First-principles data

We ran revPBE on NbTaP2 (Pmm2) (remark: doubtful) and found that its average DOS within approximately ±0.2 eV of the Fermi level is 0.098 states/eV per atom.
When AuLuGe (P63mc) is calculated with AM05 (remark: doubtful), the average DOS within approximately ±0.2 eV of the Fermi level is 0.143 states/eV per atom.
When CsCl-type AgSc is calculated with GGA-PBEsol, the average DOS within approximately ±0.2 eV of the Fermi level is 0.833 states/eV per atom and the average vF is 4.490 10⁵ m/s.
We ran GGA-PBE on Nb2CAs MAX phase (P63/mmc) and found that its average DOS within approximately ±0.2 eV of the Fermi level is 0.350 states/eV per atom.
We ran WC on rock-salt HfC (Fm-3m) (+1.5% uniaxial strain along [001], other dimensions held) and found that its average DOS within approximately ±0.2 eV of the Fermi level is 0.146 states/eV per atom.
When hexagonal ferrous selenide (P63/mmc) is calculated with RPBE, the average DOS within approximately ±0.2 eV of the Fermi level is 1.057 states/eV per atom, the spin polarization near the Fermi level is -45.41 % and the maximum site-projected spin moment is 2.409 Bohr magnetons.
We ran GGA-PBEsol on NiZrGe2Si2 (C2) (cell parameters taken from TiNiGe2Si2) and found that its average DOS within approximately ±0.2 eV of the Fermi level is 0.471 states/eV per atom.
When AlB2-type niobium diboride (P6/mmm) (biaxially strained by -2.4% in the (0001) plane) is calculated with optB88-vdW, the average DOS within approximately ±0.2 eV of the Fermi level is 0.362 states/eV per atom, the average vF is 8.108 10⁵ m/s, the strain energy is 14.75 meV atom⁻¹ and the average in-plane stress (tensile positive) is -10.09 GPa.
We ran LDA on WSbBr (P-6m2) (on the lattice of WAsBr) and found that its average DOS within approximately ±0.2 eV of the Fermi level is 0.705 states/eV per atom.
We ran PBEsol+D3(BJ) on Heusler SnAg2Li (Fm-3m) and found that its average DOS within approximately ±0.2 eV of the Fermi level is 0.240 states/eV per atom and its average vF is 11.57 10⁵ m/s.
When Ag3In4 (I4/mmm) is calculated with PBEsol+SOC, the average DOS within approximately ±0.2 eV of the Fermi level is 0.352 states/eV per atom.
We ran GGA-PBEsol on Ir2PtPdSi4 (Pm) (-2.4% biaxial strain in the (001) plane) and found that its average DOS within approximately ±0.2 eV of the Fermi level is 0.146 states/eV per atom, its strain energy is 20.17 meV atom⁻¹ and its average in-plane stress (tensile positive) is -9.626 GPa.
We ran GGA-PBE on Sn3In2Au3 (Pm) and found that its average DOS within approximately ±0.2 eV of the Fermi level is 0.431 states/eV per atom.
When AlPt (R-3m) is calculated with GGA-PBEsol, the average DOS within approximately ±0.2 eV of the Fermi level is 0.269 states/eV per atom and the average vF is 9.693 10⁵ m/s.
When InBiAsSb (R3m) (cell parameters taken from BiAlAsSb) is calculated with LDA, the average DOS within approximately ±0.2 eV of the Fermi level is 0.545 states/eV per atom.
We ran GGA-PBE on SnInZn3Ag3 (Pm) and found that its average DOS within approximately ±0.2 eV of the Fermi level is 0.336 states/eV per atom.
When MnFePtCo5 (Pmmm) (-1% uniaxial strain along [010]) is calculated with SCAN, the average DOS within approximately ±0.2 eV of the Fermi level is 0.550 states/eV per atom, the spin polarization near the Fermi level is -43.99 % and the maximum site-projected spin moment is 3.610 Bohr magnetons.
We ran LDA on Al3MnN (P4/mmm) and found that its average DOS within approximately ±0.2 eV of the Fermi level is 0.529 states/eV per atom, its spin polarization near the Fermi level is -19.00 % and its maximum site-projected spin moment is 3.134 Bohr magnetons.
We ran vdW-DF-cx on ReMoSe4 (P-6m2) and found that its average DOS within approximately ±0.2 eV of the Fermi level is 0.616 states/eV per atom, its spin polarization near the Fermi level is 21.02 % and its maximum site-projected spin moment is 0.412 Bohr magnetons.
When AlAg2Ru2As (P4mm) is calculated with GGA-PBE, the average DOS within approximately ±0.2 eV of the Fermi level is 0.913 states/eV per atom.
When a sheet of Fe2PCl is calculated with GGA-PBEsol, the average DOS within approximately ±0.2 eV of the Fermi level is 0.740 states/eV per atom, the spin polarization near the Fermi level is -2.69 % and the maximum site-projected spin moment is 2.158 Bohr magnetons.
When NiPtCo2 (C2/m) (+3.6% biaxial (001) strain at constant perpendicular cell length) is calculated with SCAN, the average DOS within approximately ±0.2 eV of the Fermi level is 0.728 states/eV per atom, the average vF is 3.886 10⁵ m/s, the spin polarization near the Fermi level is -55.00 % and the maximum site-projected spin moment is 2.078 Bohr magnetons.
When MoGeSi (Cmcm) is calculated with WC (remark: doubtful), the average DOS within approximately ±0.2 eV of the Fermi level is 0.139 states/eV per atom.
We ran revTPSS on TaVN2 (P-6m2) (remark: doubtful) and found that its average DOS within approximately ±0.2 eV of the Fermi level is 0.073 states/eV per atom.